First-principles data

PBEsol gives Ti4WCN4 (Imm2) (remark: doubtful: it includes the strain energy of another functional's geometry) a formation energy per atom of -1.41 eV/atom.